DFT results

We ran r2SCAN-L on Al10As5P3Sb2 (Pm) (remark: doubtful: it includes the strain energy of another functional's geometry) and found that its mixing enthalpy with respect to R3̄m Al₅As₄Sb and R3̄m Al₅P₄Sb is 8.933 meV per atom.